At the DFT (r2SCAN) level, B1 YS(001) surface (16.4 Å thick layer) shows a mean distance to the nearest neighbour of 2.698 Å, a distance between the film's outermost nuclei of 14.15 Å and a shortest distance between two atoms of 2.604 Å.

At the DFT (PBEsol) level, a neutral As-site vacancy (V_As) (site 3 of 5) in trigonal Ga₆PAs₅ (P3m1, trigonal) (36-atom host supercell) (remark: doubtful) shows a net spin moment of the cell of 0.249 μB and a largest spin moment on one atom of 0.028 μB.